Calculated properties

formula; space group; method; remark; magnetization M [μB/atom]
PrPtPb; F-43m; r2SCAN meta-GGA; "4f moments left out; the magnetic order is undecided"; 0.19
Y₂SbTe₂; Ibam; r2SCAN meta-GGA; -; 0.00
Li₃AlF₆; Pna2₁; r2SCAN0; -; 0.00
GdCu₃O₃; P6₃/mmc; r2SCAN meta-GGA; -; 0.10